NiCuAl3 (space group I4mm)
functional: r²SCAN
density: 5.13 g/cm³
energy above competing phases: 156 meV/atom
cohesive energy: 4.17 eV/atom
states at Fermi level: 0.39 per eV per atom